Relaxed structures from a DFT study of Mg on Ga's site next to a vacancy of P in GaP (F-43m)

They can include metastable forms and reference structures, such as a clean host or a free molecule. Learned potentials proposed many of the starting structures, and made any amorphous part.

A periodic cell (Ga127MgP127, charge -2), relaxed in HSE06:
255
Lattice="-10.9302 10.9302 10.9302 10.9302 -10.9302 10.9302 10.9302 10.9302 -10.9302" pbc="T T T"
Mg 11.075 10.544 -10.544
P 9.537 12.265 -9.528
Ga 10.933 8.518 -8.517
Ga 8.168 10.953 -8.159
P 12.213 6.964 -6.964
P 9.501 9.536 -6.834
Ga 10.923 10.898 -5.559
Ga 10.94 5.548 -5.548
Ga 8.166 8.212 -5.464
Ga 13.634 8.182 -5.531
Ga 8.19 13.66 -5.469
P 6.837 4.108 -4.108
P 12.286 4.143 -4.143
P 17.765 4.091 -4.091
P 9.556 6.844 -4.117
P 6.797 9.568 -4.083
P 12.292 9.561 -4.138
P 4.078 12.315 -4.073
P 9.578 12.279 -4.139
Ga 10.944 2.762 -2.762
Ga 13.664 5.474 -2.754
Ga 10.93 8.208 -2.76
Ga 8.197 10.936 -2.756
Ga 5.478 2.741 -2.741
Ga 16.4 2.723 -2.723
Ga 2.732 5.451 -2.726
Ga 8.207 5.477 -2.746
Ga 5.448 8.201 -2.72
Ga 2.72 10.942 -2.712
Ga 5.452 13.688 -2.718
Ga 2.708 16.526 -2.606
P 6.891 1.395 -1.395
P 12.297 1.382 -1.382
P 17.756 1.358 -1.358
P 4.114 4.101 -1.367
P 9.583 4.118 -1.377
P 15.025 4.106 -1.376
P 1.366 6.818 -1.352
P 6.835 6.836 -1.369
P 12.3 6.845 -1.381
P 4.087 9.568 -1.351
P 9.561 9.568 -1.379
P 1.36 12.315 -1.351
P 6.832 12.305 -1.373
P 1.366 1.258 -1.258
P 4.091 15.062 -1.345
P 1.42 17.969 -1.169
Ga 5.528 0.042 -0.042
Ga 10.941 0.007 -0.007
Ga 16.394 -0.009 0.009
Ga 2.742 2.699 -0.034
Ga 13.663 2.741 -0.004
Ga 19.139 2.689 0.04
Ga 8.229 2.751 -0.006
Ga 0.003 5.433 0.012
Ga 5.475 5.464 -0.003
Ga 10.941 5.483 -0.007
Ga 16.393 5.464 0.002
Ga 2.729 8.191 0.01
Ga 8.199 8.204 -0.006
Ga 5.466 10.939 0
Ga 10.925 10.928 -0.008
Ga 2.724 13.693 0.018
Ga -0.007 16.49 0.032
P 4.155 1.375 1.325
P 6.848 -1.364 1.364
P 12.3 -1.366 1.366
P 17.754 -1.369 1.369
P 9.58 1.372 1.367
P 15.02 1.373 1.367
P 1.369 4.06 1.363
P 6.853 4.105 1.362
P 12.299 4.111 1.367
P 17.749 4.094 1.367
P 4.101 6.823 1.369
P 9.569 6.841 1.365
P 1.362 9.565 1.367
P 6.831 9.567 1.367
P 12.292 9.563 1.365
P 4.101 12.31 1.366
P 9.562 12.295 1.366
P 1.361 15.068 1.369
Ga 2.827 -0.344 2.332
Ga 10.94 -2.739 2.739
Ga 16.39 -2.726 2.726
Ga 8.212 -0.005 2.728
Ga 13.659 0.013 2.744
Ga -0.013 2.665 2.723
Ga 5.482 2.724 2.716
Ga 10.938 2.741 2.738
Ga 16.377 2.745 2.745
Ga -2.732 5.443 2.736
Ga 2.725 5.437 2.714
Ga 8.207 5.471 2.735
Ga 13.656 5.482 2.742
Ga -0.003 8.188 2.726
Ga 5.467 8.193 2.734
Ga 10.927 8.204 2.742
Ga 2.734 10.937 2.727
Ga 8.196 10.932 2.741
Ga 0 13.69 2.722
Ga 5.463 13.681 2.738
Ga 2.704 16.462 2.749
Ga 5.52 -2.762 2.762
P 1.42 1.169 3.891
P 6.879 -4.12 4.12
P 12.294 -4.114 4.114
P 17.736 -4.102 4.102
P 4.113 -1.395 4.058
P 9.579 -1.365 4.106
P 15.016 -1.364 4.106
P 6.846 1.363 4.092
P 12.302 1.393 4.125
P 17.713 1.379 4.124
P -1.354 4.079 4.098
P 4.096 4.07 4.078
P 9.573 4.104 4.106
P 15.015 4.119 4.114
P -4.097 6.825 4.104
P 1.364 6.817 4.086
P 6.833 6.826 4.105
P 12.294 6.844 4.113
P -1.361 9.565 4.089
P 4.096 9.565 4.092
P 9.56 9.565 4.112
P -4.096 12.299 4.094
P 1.37 12.312 4.086
P 6.83 12.304 4.105
P -1.374 15.047 4.086
P 4.09 15.058 4.088
Ga 2.708 2.605 5.334
Ga 5.458 -0.014 5.43
Ga 2.726 8.188 5.448
Ga 0.011 10.937 5.448
Ga 5.473 -5.469 5.469
Ga 10.942 -5.495 5.495
Ga 16.384 -5.462 5.462
Ga 8.224 -2.74 5.481
Ga 13.659 -2.733 5.472
Ga 10.936 0.01 5.476
Ga 16.365 0.013 5.487
Ga 8.201 2.73 5.464
Ga 13.651 2.781 5.513
Ga -0.001 5.445 5.456
Ga 5.453 5.444 5.453
Ga -5.477 5.478 5.487
Ga 10.929 5.475 5.485
Ga -2.723 8.195 5.459
Ga 8.199 8.194 5.488
Ga -5.455 10.933 5.466
Ga 5.463 10.929 5.466
Ga 10.933 10.918 5.497
Ga 8.212 13.644 5.492
Ga -2.723 13.676 5.453
Ga 2.734 13.685 5.456
P 4.09 -4.088 6.803
P 15.018 -4.102 6.84
P 6.835 -1.367 6.818
P 12.295 -1.364 6.844
P 4.091 1.345 6.798
P 9.573 1.38 6.843
P 1.376 4.028 6.758
P -4.101 4.104 6.837
P 6.83 4.093 6.826
P -1.357 6.824 6.826
P 4.084 6.816 6.812
P -4.077 9.568 6.825
P 1.369 9.564 6.819
P 6.819 9.563 6.836
P -6.816 12.297 6.829
P -1.348 12.307 6.812
P 4.094 12.306 6.824
P 12.288 -6.874 6.874
P 9.577 -4.114 6.851
P 12.307 4.172 6.903
P 9.576 6.833 6.851
P -6.835 6.852 6.86
P 9.566 12.276 6.867
Ga 2.721 5.417 8.149
Ga 8.212 -5.492 8.216
Ga 5.463 -2.738 8.179
Ga 10.937 -2.741 8.213
Ga 2.724 -0.018 8.167
Ga 8.197 0.002 8.193
Ga -0.003 2.714 8.165
Ga 5.452 2.718 8.172
Ga 10.927 2.766 8.216
Ga -2.729 5.466 8.2
Ga 8.19 5.469 8.201
Ga -5.448 8.214 8.206
Ga 0.007 8.192 8.189
Ga 5.446 8.186 8.186
Ga -2.701 10.937 8.179
Ga 2.733 10.934 8.189
Ga 8.209 10.89 8.241
Ga -8.188 10.965 8.231
Ga 10.967 -8.288 8.288
Ga 10.918 8.208 8.265
P 1.36 1.351 9.545
P 4.078 4.073 9.545
P 1.372 6.806 9.538
P 9.566 -6.867 9.585
P 6.83 -4.105 9.557
P 4.101 -1.366 9.551
P 9.562 -1.366 9.566
P 6.832 1.373 9.555
P -1.357 4.088 9.55
P 9.578 4.139 9.582
P -4.085 6.838 9.568
P 6.783 6.806 9.552
P 9.537 9.528 9.595
P -6.775 9.605 9.555
P -1.35 9.563 9.559
P 4.089 9.563 9.558
Ga 2.734 -2.726 10.923
Ga 8.196 -2.741 10.929
Ga 5.466 0 10.922
Ga 10.925 0.008 10.933
Ga -2.733 2.737 10.928
Ga 2.72 2.712 10.919
Ga 8.198 2.756 10.925
Ga 5.435 5.444 10.918
Ga -5.472 5.5 10.944
Ga 0.006 5.454 10.92
Ga -2.718 8.202 10.935
Ga 2.729 8.186 10.917
Ga 8.168 8.159 10.907
Ga -8.102 8.598 11.272
P 4.096 -4.092 12.296
P 9.56 -4.112 12.295
P 6.831 -1.367 12.294
P 4.087 1.351 12.293
P 9.561 1.379 12.293
P -4.095 4.112 12.298
P 1.365 4.086 12.294
P 6.797 4.083 12.292
P -1.351 6.824 12.296
P 4.086 6.825 12.294
P 9.501 6.835 12.325
P -6.817 6.872 12.325
Ga 8.167 5.464 13.648
Ga 5.467 -2.734 13.668
Ga 2.729 -0.01 13.67
Ga 8.2 0.006 13.656
Ga 0.007 2.717 13.671
Ga 5.448 2.72 13.66
Ga -2.706 5.449 13.671
Ga 2.728 5.458 13.663
P 4.102 -1.369 15.037
P 1.366 1.352 15.043
P -1.353 4.079 15.044
P 4.088 4.091 15.032
Ga 2.725 -2.714 16.424
Ga 2.732 2.726 16.41
P 1.369 -1.363 17.8

A periodic cell (Ga127MgP127), relaxed in DD-r2SCAN (10.7% exact exchange):
255
Lattice="-10.8878 10.8878 10.8878 10.8878 -10.8878 10.8878 10.8878 10.8878 -10.8878" pbc="T T T"
Ga 10.888 8.166 -8.166
Ga 8.165 10.888 -8.166
P 6.806 6.806 -6.803
P 12.236 6.806 -6.793
P 9.532 9.532 -6.809
P 6.806 12.237 -6.793
Ga 10.865 5.447 -5.423
Ga 8.174 8.174 -5.449
Ga 5.447 10.866 -5.423
P 6.794 4.122 -4.055
P 12.24 4.094 -4.075
P 4.121 6.795 -4.055
P 9.504 6.828 -4.055
P 6.827 9.505 -4.055
P 4.093 12.24 -4.075
Ga 16.329 2.726 -2.721
Ga 10.85 2.763 -2.72
Ga 13.602 5.455 -2.712
Ga 8.047 5.572 -2.668
Ga 5.571 8.048 -2.668
Ga 10.898 8.206 -2.727
Ga 2.763 10.851 -2.72
Ga 8.205 10.899 -2.727
Ga 5.454 13.603 -2.712
Ga 2.726 16.33 -2.721
P 6.805 1.359 -1.361
P 12.225 1.387 -1.361
P 17.692 1.362 -1.362
P 4.076 4.077 -1.386
P 14.969 4.085 -1.36
P 9.47 4.155 -1.359
P 1.359 6.806 -1.361
P 12.235 6.808 -1.36
P 4.154 9.471 -1.359
P 9.523 9.524 -1.401
P 1.386 12.226 -1.361
P 6.807 12.236 -1.36
P 4.084 14.969 -1.36
P 1.361 17.692 -1.362
Mg 7.957 7.957 -0.254
Ga -0.001 -0.001 0.001
Ga 10.887 0.005 0
Ga 2.712 2.712 0.011
Ga 8.173 2.726 -0.016
Ga 13.615 2.717 0.002
Ga 19.05 2.723 0
Ga 10.887 5.446 0.033
Ga 16.328 5.443 0.004
Ga 2.725 8.174 -0.016
Ga 13.599 8.164 -0.001
Ga 0.005 10.887 0
Ga 5.445 10.888 0.033
Ga 10.861 10.862 -0.025
Ga 2.717 13.616 0.002
Ga 8.163 13.599 -0.001
Ga 5.443 16.328 0.004
Ga 2.722 19.051 0
Ga 5.331 5.332 0.101
P 9.502 6.777 1.338
P 6.777 9.502 1.338
P 1.362 -1.361 1.36
P 6.808 -1.362 1.36
P 12.249 -1.358 1.362
P -1.362 1.363 1.36
P 4.087 1.36 1.358
P 9.527 1.37 1.359
P 14.975 1.354 1.363
P 1.36 4.087 1.358
P 6.834 4.092 1.367
P 12.26 4.07 1.361
P 17.691 4.079 1.365
P -1.362 6.809 1.36
P 4.092 6.835 1.367
P 14.967 6.805 1.362
P 1.369 9.527 1.359
P 12.233 9.52 1.354
P -1.359 12.25 1.362
P 9.52 12.233 1.354
P 4.069 12.261 1.361
P 1.354 14.975 1.363
P 6.805 14.967 1.362
P 4.079 17.691 1.365
Ga 10.896 -2.722 2.729
Ga 2.722 -0.002 2.722
Ga 8.169 0.002 2.719
Ga 13.613 -0.003 2.726
Ga -0.002 2.722 2.722
Ga 5.436 2.721 2.727
Ga 10.895 2.723 2.726
Ga 16.331 2.714 2.73
Ga 2.721 5.436 2.727
Ga 13.606 5.443 2.725
Ga 8.209 5.459 2.743
Ga 10.852 8.142 2.688
Ga 0.002 8.17 2.719
Ga 5.458 8.21 2.743
Ga -2.723 10.896 2.729
Ga 2.723 10.895 2.726
Ga 8.141 10.853 2.688
Ga -0.004 13.614 2.726
Ga 5.442 13.607 2.725
Ga 2.713 16.332 2.73
P 6.805 -4.085 4.083
P 12.263 -4.083 4.096
P 4.09 -1.361 4.075
P 9.53 -1.36 4.084
P 14.978 -1.367 4.087
P 1.365 1.366 4.078
P 6.811 1.365 4.081
P 12.253 1.356 4.087
P -1.361 4.091 4.075
P 4.088 4.088 4.086
P 9.531 4.066 4.101
P 14.971 4.079 4.086
P 1.365 6.811 4.081
P 6.806 6.806 4.083
P 12.239 6.807 4.073
P -1.36 9.531 4.084
P 4.066 9.531 4.101
P 9.52 9.52 4.069
P 6.806 12.239 4.073
P -4.084 12.264 4.096
P 1.356 12.254 4.087
P -1.367 14.979 4.087
P 4.079 14.972 4.086
Ga 5.442 -5.444 5.446
Ga 2.731 -2.721 5.436
Ga 8.164 -2.721 5.442
Ga 0.005 0.005 5.443
Ga 5.443 0.002 5.442
Ga 10.895 -0.004 5.448
Ga -2.721 2.731 5.436
Ga 2.722 2.723 5.446
Ga 13.615 2.715 5.449
Ga -5.445 5.443 5.446
Ga 0.002 5.443 5.442
Ga 10.894 5.442 5.445
Ga 5.452 5.453 5.448
Ga -2.722 8.165 5.442
Ga 8.168 8.168 5.442
Ga 13.603 8.162 5.436
Ga -0.005 10.896 5.448
Ga 5.442 10.895 5.445
Ga 10.879 10.879 5.431
Ga 2.714 13.616 5.449
Ga 8.161 13.603 5.436
Ga 13.632 -2.721 5.462
Ga 8.171 2.716 5.457
Ga 2.715 8.172 5.457
Ga -2.721 13.632 5.462
P 4.082 -4.083 6.805
P 9.526 -4.083 6.803
P 1.38 -1.356 6.785
P 6.805 -1.36 6.804
P 12.258 -1.369 6.812
P -1.357 1.381 6.785
P 4.086 1.364 6.804
P 9.532 1.351 6.813
P -4.084 4.082 6.805
P 1.363 4.086 6.804
P 6.807 4.082 6.808
P 12.255 4.078 6.808
P -1.36 6.805 6.804
P 4.082 6.807 6.808
P 9.529 6.804 6.804
P -4.084 9.526 6.803
P 1.35 9.533 6.813
P 6.804 9.53 6.804
P 12.246 9.527 6.799
P 9.527 12.247 6.799
P -1.369 12.259 6.812
P 4.077 12.255 6.808
Ga 8.162 -5.443 8.164
Ga 13.598 -5.432 8.155
Ga 5.44 -2.72 8.166
Ga 10.884 -2.723 8.165
Ga 2.72 0.003 8.166
Ga 8.165 -0.003 8.17
Ga 0.003 2.721 8.166
Ga 5.445 2.724 8.168
Ga 10.904 2.707 8.168
Ga -2.721 5.44 8.166
Ga 2.723 5.445 8.168
Ga 8.172 5.442 8.166
Ga -5.443 8.162 8.164
Ga -0.004 8.165 8.17
Ga 5.442 8.173 8.166
Ga 10.889 8.166 8.164
Ga -2.723 10.884 8.165
Ga 2.707 10.904 8.168
Ga 8.165 10.89 8.164
Ga -5.433 13.598 8.155
P 9.525 -6.805 9.525
P 6.803 -4.082 9.529
P 4.079 -1.362 9.527
P 9.527 -1.362 9.53
P 1.356 1.357 9.528
P 6.804 1.36 9.528
P -1.362 4.08 9.527
P 4.082 4.082 9.528
P 9.535 4.075 9.525
P -4.083 6.803 9.529
P 1.359 6.805 9.528
P 6.805 6.806 9.525
P -6.805 9.525 9.525
P -1.362 9.528 9.53
P 4.074 9.536 9.525
P 9.528 9.529 9.525
Ga 10.881 -5.442 10.885
Ga 8.162 -2.718 10.89
Ga 5.44 -0.001 10.888
Ga 2.717 2.718 10.884
Ga 8.167 2.721 10.886
Ga -0.002 5.44 10.888
Ga 5.444 5.444 10.885
Ga 10.885 5.446 10.887
Ga -2.719 8.163 10.89
Ga 2.72 8.168 10.886
Ga 8.166 8.167 10.886
Ga -5.442 10.882 10.885
Ga 5.445 10.886 10.887
P 4.078 1.357 12.248
P 1.357 4.078 12.248
P 6.804 4.082 12.247
P 4.082 6.805 12.247
P 9.525 6.806 12.248
P 6.806 9.526 12.248
P 6.803 -1.355 12.255
P -1.356 6.804 12.255
Ga 8.163 -5.44 13.607
Ga 5.44 -2.722 13.609
Ga 2.708 -0.01 13.6
Ga -0.01 2.709 13.6
Ga 5.441 2.719 13.605
Ga -2.722 5.44 13.609
Ga 2.718 5.442 13.605
Ga 8.161 5.447 13.608
Ga -5.44 8.163 13.607
Ga 5.446 8.162 13.608
P 6.803 -4.082 14.97
P 4.078 -1.36 14.968
P 1.356 1.357 14.966
P -1.361 4.078 14.968
P 4.079 4.079 14.964
Ga 5.442 -0.002 16.328
Ga 2.717 2.718 16.323
Ga -0.002 5.442 16.328
Ga 5.437 5.438 16.32
P 4.08 -4.082 17.69
P 4.081 1.362 17.689
P -4.083 4.081 17.69
P 1.361 4.082 17.689
Ga 2.721 -0.004 19.049
Ga -0.005 2.722 19.049
P 1.361 1.362 20.409

A periodic cell (Ga127MgP127, charge -1, net moment 1 μB), relaxed in DD-r2SCAN (10.7% exact exchange):
255
Lattice="-10.8878 10.8878 10.8878 10.8878 -10.8878 10.8878 10.8878 10.8878 -10.8878" pbc="T T T"
Mg 11.132 10.58 -10.579
P 9.538 12.208 -9.493
Ga 10.878 8.276 -8.276
P 12.209 6.86 -6.86
P 9.491 9.525 -6.806
Ga 10.885 5.475 -5.475
Ga 13.595 8.16 -5.473
Ga 10.887 10.875 -5.489
Ga 8.15 8.168 -5.444
Ga 8.159 13.612 -5.445
P 6.81 4.089 -4.089
P 12.245 4.102 -4.102
P 17.696 4.077 -4.077
P 9.523 6.811 -4.089
P 6.789 9.53 -4.077
P 12.245 9.525 -4.101
P 4.069 12.26 -4.065
Ga 5.45 2.729 -2.729
Ga 10.893 2.734 -2.734
Ga 16.343 2.711 -2.711
Ga 2.721 5.438 -2.721
Ga 8.169 5.449 -2.726
Ga 13.612 5.447 -2.73
Ga 5.436 8.168 -2.716
Ga 10.888 8.171 -2.732
Ga 2.713 10.893 -2.71
Ga 8.166 10.892 -2.733
Ga 5.434 13.626 -2.712
Ga 2.709 16.413 -2.643
P 6.835 1.377 -1.377
P 12.25 1.368 -1.367
P 17.7 1.351 -1.351
P 4.1 4.096 -1.365
P 9.536 4.092 -1.365
P 14.972 4.084 -1.365
P 1.359 6.797 -1.354
P 6.809 6.811 -1.361
P 12.251 6.81 -1.367
P 4.077 9.529 -1.353
P 9.525 9.53 -1.366
P 1.355 12.258 -1.353
P 6.803 12.255 -1.364
P 1.379 1.309 -1.309
P 4.074 14.992 -1.345
P 1.382 17.825 -1.24
Ga 5.476 0.024 -0.024
Ga 10.893 0.003 -0.003
Ga 16.334 -0.005 0.006
Ga 2.729 2.714 -0.04
Ga 8.18 2.731 -0.003
Ga 13.611 2.726 -0.001
Ga 19.085 2.674 0.034
Ga 0.002 5.423 0.007
Ga 5.452 5.449 -0.001
Ga 16.337 5.436 0.004
Ga 10.893 5.452 -0.001
Ga 2.719 8.161 0.004
Ga 8.168 8.171 -0.001
Ga 5.444 10.891 0.001
Ga 10.883 10.889 -0.002
Ga 2.716 13.623 0.011
Ga -0.001 16.377 0.014
P 4.096 1.356 1.327
P 6.811 -1.359 1.359
P 12.251 -1.361 1.361
P 17.691 -1.363 1.363
P 9.534 1.362 1.361
P 14.967 1.364 1.362
P 1.361 4.058 1.358
P 6.809 4.08 1.359
P 12.25 4.088 1.362
P 17.697 4.07 1.36
P 4.083 6.801 1.364
P 9.527 6.807 1.362
P 1.357 9.527 1.362
P 6.804 9.529 1.363
P 12.245 9.526 1.361
P 4.084 12.255 1.362
P 9.521 12.252 1.362
P 1.357 14.989 1.363
Ga 2.712 -0.207 2.463
Ga 5.47 -2.736 2.737
Ga 10.893 -2.725 2.726
Ga 16.328 -2.715 2.715
Ga 8.173 -0.005 2.719
Ga 13.608 0.009 2.729
Ga 19.033 0.03 2.738
Ga -0.024 2.691 2.717
Ga 5.441 2.707 2.712
Ga 10.891 2.725 2.724
Ga 16.323 2.73 2.729
Ga -2.723 5.431 2.725
Ga 2.712 5.427 2.708
Ga 8.166 5.443 2.724
Ga 13.606 5.453 2.727
Ga -0.004 8.159 2.72
Ga 5.443 8.163 2.724
Ga 10.884 8.169 2.729
Ga 2.723 10.889 2.72
Ga 8.164 10.889 2.729
Ga 0 13.62 2.717
Ga 5.443 13.618 2.727
Ga 2.708 16.361 2.728
P 4.062 -1.378 4.034
P 1.382 1.24 3.951
P 6.826 -4.093 4.093
P 12.246 -4.091 4.091
P 17.679 -4.083 4.083
P 9.534 -1.361 4.087
P 14.964 -1.359 4.087
P 6.807 1.355 4.076
P 12.252 1.377 4.1
P 17.661 1.368 4.104
P -1.356 4.08 4.09
P 4.077 4.065 4.068
P 9.529 4.081 4.084
P 14.962 4.095 4.093
P -4.084 6.802 4.087
P 1.359 6.797 4.077
P 6.804 6.801 4.086
P 12.247 6.811 4.091
P -1.361 9.526 4.081
P 4.084 9.528 4.084
P 9.524 9.528 4.091
P -4.079 12.25 4.077
P 1.363 12.255 4.078
P 6.805 12.253 4.089
P -1.365 14.977 4.077
P 4.077 14.986 4.079
Ga 5.45 -5.448 5.448
Ga 16.325 -5.442 5.443
Ga 13.607 -2.722 5.446
Ga 5.423 -0.008 5.409
Ga 10.89 0.005 5.45
Ga 2.709 2.643 5.363
Ga 8.164 2.718 5.441
Ga -0.003 5.438 5.443
Ga 5.435 5.43 5.435
Ga -2.722 8.165 5.445
Ga 2.718 8.161 5.435
Ga -5.436 10.89 5.439
Ga 0.005 10.889 5.436
Ga -2.719 13.614 5.439
Ga 2.724 13.618 5.441
Ga 10.894 -5.46 5.46
Ga 8.177 -2.727 5.453
Ga 16.311 0.008 5.459
Ga 13.603 2.753 5.475
Ga 10.885 5.445 5.45
Ga -5.453 5.453 5.458
Ga 8.165 8.164 5.457
Ga 5.449 10.885 5.452
Ga 10.889 10.881 5.465
Ga 8.177 13.595 5.465
P 12.244 -6.826 6.826
P 4.077 -4.078 6.79
P 9.531 -4.093 6.816
P 14.966 -4.082 6.807
P 6.795 -1.362 6.788
P 12.247 -1.36 6.812
P 4.074 1.345 6.784
P -1.355 1.353 6.783
P 9.529 1.368 6.81
P 1.365 4.037 6.758
P -4.087 4.088 6.811
P 6.801 4.077 6.8
P -6.811 6.82 6.823
P -1.359 6.804 6.807
P 4.075 6.795 6.793
P 9.532 6.798 6.808
P -4.079 9.529 6.808
P 1.362 9.526 6.8
P 6.809 9.528 6.818
P 9.532 12.235 6.832
P -6.788 12.253 6.792
P -1.352 12.253 6.796
P 4.084 12.253 6.804
P 12.252 4.13 6.851
Ga -0.003 2.713 8.149
Ga 2.715 5.413 8.135
Ga 10.919 -8.221 8.222
Ga 8.177 -5.465 8.181
Ga 5.443 -2.726 8.157
Ga 10.89 -2.728 8.173
Ga 2.716 -0.011 8.153
Ga 8.158 0 8.157
Ga 5.434 2.712 8.15
Ga 10.885 2.739 8.175
Ga -2.724 5.447 8.17
Ga 8.159 5.446 8.164
Ga -5.447 8.176 8.181
Ga 0.003 8.164 8.163
Ga 5.436 8.159 8.158
Ga 10.863 8.171 8.197
Ga -8.159 10.928 8.174
Ga -2.708 10.891 8.157
Ga 2.723 10.889 8.162
Ga 8.198 10.854 8.214
P 9.532 -6.832 9.541
P 6.805 -4.089 9.523
P 4.084 -1.362 9.521
P 9.521 -1.362 9.524
P 1.356 1.353 9.518
P 6.803 1.364 9.521
P -1.359 4.079 9.52
P 4.069 4.065 9.516
P 9.533 4.105 9.535
P -4.081 6.812 9.533
P 1.364 6.788 9.511
P 6.773 6.784 9.52
P -1.354 9.527 9.526
P 4.079 9.526 9.524
P -6.791 9.561 9.531
P 9.538 9.494 9.568
Ga 2.723 -2.72 10.887
Ga 8.164 -2.728 10.887
Ga 5.444 0 10.885
Ga 10.882 0.002 10.887
Ga -2.729 2.731 10.888
Ga 2.713 2.71 10.883
Ga 8.166 2.734 10.884
Ga 0.002 5.438 10.883
Ga 5.424 5.43 10.88
Ga -5.465 5.478 10.896
Ga -2.715 8.169 10.893
Ga 2.721 8.159 10.879
Ga 8.145 8.15 10.859
Ga -8.174 8.424 11.094
P 4.084 -4.084 12.248
P 9.524 -4.091 12.248
P 6.804 -1.363 12.247
P 4.077 1.354 12.247
P 9.525 1.367 12.246
P -4.093 4.1 12.25
P 1.359 4.076 12.249
P 6.789 4.077 12.245
P -1.354 6.801 12.249
P 4.076 6.801 12.247
P 9.491 6.807 12.251
P -6.826 6.854 12.267
Ga 5.443 -2.723 13.613
Ga 2.719 -0.004 13.615
Ga 8.168 0.001 13.605
Ga 0.002 2.715 13.616
Ga 5.436 2.717 13.608
Ga -2.71 5.435 13.615
Ga 2.719 5.442 13.61
Ga 8.15 5.444 13.608
P 4.083 -1.363 14.975
P 1.359 1.354 14.979
P -1.357 4.072 14.981
P 4.078 4.081 14.97
Ga 2.712 -2.708 16.349
Ga 2.721 2.722 16.338
P 1.361 -1.358 17.718
